InCuHf4 (space group P4/mmm)
functional: DFT (r2SCAN)
compression modulus: 113 GPa

Ga2Au7AgSb2 (space group I4/mmm)
functional: DFT (r2SCAN)
plasma energy: 5.97 eV
r.m.s. Fermi speed: 8.74 ×10⁵ m/s
resistivity–mean free path product (ρλ): 13.5 ×10⁻¹⁶ Ω m²
lowest free-carrier plasma energy: 3.09 eV
Drude plasma energy (maximum over directions): 6.98 eV
ρλ along the most favorable axis: 10.0 ×10⁻¹⁶ Ω m²

NiTi3 (space group Pm-3n)
functional: DFT (r2SCAN)
Curie–Weiss temperature: 82 K

Ca3Cu9Al2 (space group Immm)
functional: DFT (r2SCAN)
plasma energy: 4.79 eV
r.m.s. Fermi speed: 5.98 ×10⁵ m/s
resistivity–mean free path product (ρλ): 13.9 ×10⁻¹⁶ Ω m²
lowest free-carrier plasma energy: 2.76 eV
Drude plasma energy (maximum over directions): 5.80 eV
ρλ along the most favorable axis: 9.70 ×10⁻¹⁶ Ω m²

C2H6N4O4PRb (space group Fdd2)
functional: r²SCAN+rVV10
electron effective mass m*: 11.00 mₑ

Al4Y3 (space group Cmcm)
functional: DFT (r2SCAN)
ε2 at 3 eV excluding the intraband (Drude) term: 13
ε2 at 5 eV excluding the intraband (Drude) term: 8.1

C12H15N5O5 (space group P-1)
functional: r²SCAN + SOC
spin-splitting energy ΔE (VB): 0.00 meV
valence-band spin-splitting constant: 0.00 eV Å
spin-orbit-induced spin splitting in the conduction band: 0.00 meV
conduction-band spin-splitting coefficient α: 0.00 eV Å

Ga4BaGe3 (space group P4/mmm)
functional: DFT (r2SCAN)
Bader partial charge averaged over Ba sites: 1.25 e
Bader partial charge averaged over Ga sites: 0.06 e
Bader partial charge averaged over Ge sites: -0.49 e

DyCaNaF6 (space group P3)
functional: r²SCAN shifted to the HSE06 gap
index of refraction at 589 nm for light polarized perpendicular to the c-axis: 1.50
c-axis refractive index at 589 nm: 1.51

ErRbP2Se7 (space group C2)
functional: r²SCAN+rVV10 shifted to the HSE06 gap
c-axis refractive index at 589 nm: 2.51
RI at 589 nm (along b): 2.55
refractive index along a* (λ = 589 nm): 2.71

CuRhS2 (space group P21/m)
functional: DFT (r2SCAN)
first-neighbor distance r(Cu–S): 2.14 Å
first-neighbor distance r(Rh–S): 2.35 Å

GaMnTl2Se4 (space group I-4)
functional: hybrid DFT (HSE06)
computed smallest direct gap: 0.77 eV
computed band gap with SOC: 0.63 eV